formula & system & theory & remark & static permittivity perpendicular to c (at fixed strain) & static permittivity along c (at fixed strain) \\
\hline
wurtzite AlN:Hf with 18.8% cation-site substitution and 6.25% of cation sites vacant for charge compensation & zero pressure, one Al36Hf9N48 SQS & PBEsol & - & 9.52 & 16.61 \\
Mg and Ti co-doped wurtzite AlN (4.17% and 4.17% of cation sites, respectively) & zero pressure, one Al44Mg2Ti2N48 SQS & r²SCAN+rVV10 & - & 8.10 & 9.79 \\
wurtzite Ga0.75Sc0.25N with 8.33% La on the cation sublattice & zero pressure, one Ga32Sc12La4N48 SQS & r²SCAN+rVV10 & not checked against measurements & 11.98 & 15.19 \\
wurtzite GaN with Dy on 4.17% of the cation sites & stress-free, one quasi-random Ga46Dy2N48 cell & HSE06 & not checked against measurements & 9.53 & 10.66 \\
wurtzite AlN with Zn on 4.17% of the cation sites and Hf on 4.17% of the cation sites & stress-free, one quasi-random Al44Zn2Hf2N48 cell & PBEsol & - & 8.64 & 10.53 \\
Zn and Ge co-doped wurtzite AlN (8.33% and 8.33% of cation sites, respectively) & zero pressure, one Al40Zn4Ge4N48 SQS & LDA & - & 8.51 & 10.00 \\
wurtzite Al0.67Sc0.33N with 2.08% B on the cation sublattice & zero pressure, one Al31Sc16BN48 SQS & LDA & - & 9.95 & 14.60 \\
Ca and Si co-doped wurtzite AlN (16.7% and 16.7% of cation sites, respectively) & (0001) growth plane, 0% biaxial strain, disorder represented by a single quasi-random Al32Ca8Si8N48 supercell & r2SCAN & not checked against measurements & 9.14 & 11.26 \\
Be and Si co-doped wurtzite GaN (16.7% and 16.7% of cation sites, respectively) & zero pressure, one Ga32Be8Si8N48 SQS & PBEsol & not checked against measurements & 10.41 & 11.39 \\
wurtzite AlN with Ti on 4.17% of the cation sites and C on 4.17% of the anion sites & stress-free, one quasi-random Al46Ti2C2N46 cell & HSE06 & - & 8.06 & 10.04 \\
Mg and Hf co-doped wurtzite AlN (4.17% and 4.17% of cation sites, respectively) & zero pressure, one Al44Mg2Hf2N48 SQS & r2SCAN & - & 8.02 & 9.78 \\
wurtzite AlN with Zn on 8.33% of the cation sites and Zr on 8.33% of the cation sites & (0001) film at -2% biaxial strain, one quasi-random Al40Zn4Zr4N48 cell & r²SCAN+rVV10 & not checked against measurements & 8.61 & 11.12 \\
Mg-doped wurtzite Al0.75Sc0.25N with 12.5% cation substitution and compensating N vacancies on 4.17% of N sites & zero pressure, one Al30Sc12Mg6N46 SQS & r²SCAN+rVV10 & - & 9.37 & 13.45 \\
Zn and Si co-doped wurtzite AlN (8.33% and 8.33% of cation sites, respectively) & (0001) growth plane, -3% biaxial strain, disorder represented by a single quasi-random Al40Zn4Si4N48 supercell & r2SCAN & not checked against measurements & 7.71 & 9.10 \\
Be and Si co-doped wurtzite GaN (12.5% and 12.5% of cation sites, respectively) & zero pressure, one Ga36Be6Si6N48 SQS & r²SCAN+rVV10 & not checked against measurements & 9.77 & 11.08 \\
wurtzite GaN with Li on 12.5% of the cation sites and Si on 25% of the cation sites & stress-free, one quasi-random Ga30Si12Li6N48 cell & HSE06 & not checked against measurements & 9.34 & 10.32 \\
Ca and Si co-doped wurtzite GaN (25% and 25% of cation sites, respectively) & zero pressure, one Ga24Ca12Si12N48 SQS & LDA & not checked against measurements & 11.74 & 12.21 \\
wurtzite Al0.67Sc0.33N:Ge with 12.5% cation-site substitution and 4.17% of cation sites vacant for charge compensation & zero pressure, one Al24Sc16Ge6N48 SQS & r2SCAN & - & 9.94 & 13.12 \\
Mg and Ti co-doped wurtzite AlN (25% and 25% of cation sites, respectively) & zero pressure, one Al24Mg12Ti12N48 SQS & r²SCAN+rVV10 & - & 9.82 & 12.39 \\
wurtzite GaN with Gd on 25% of the cation sites & stress-free, one quasi-random Ga36Gd12N48 cell & r2SCAN & not checked against measurements & 11.51 & 13.87 \\
wurtzite Al0.75Sc0.25N with Ga on 16.7% of the cation sites & stress-free, one quasi-random Al28Sc12Ga8N48 cell & PBEsol & - & 9.90 & 12.75 \\
Ca and Ti co-doped wurtzite AlN (8.33% and 8.33% of cation sites, respectively) & (0001) growth plane, -1% biaxial strain, disorder represented by a single quasi-random Al40Ca4Ti4N48 supercell & LDA & not checked against measurements & 9.26 & 11.62 \\
wurtzite-type AlN with lanthanum on 8.33% of the cation sites, filling adjoining basal planes sequentially & Al44La4N48 supercell, zero stress & PBEsol & - & 10.30 & 11.73 \\
Li and Sc co-doped wurtzite ZnO (25% and 25% of cation sites, respectively) & zero pressure, one Zn24Li12Sc12O48 SQS & LDA & not checked against measurements & 9.13 & 16.34 \\